- Cu₂SnS₃ (dicopper tin trisulfide), film with its surfaces parallel to the (010) planes, thickness ≈ 11 Å, indices referred to the ordered cell: DFT-HSE06 (remark: doubtful) electron affinity 4.49 eV
- Zr3IrCoNiAl3 in P3, neutral Ir-on-Al antisite, 27-atom cell: r2SCAN+SOC electronic density of states near the Fermi level (within about 0.4 eV) 0.604 states/eV per atom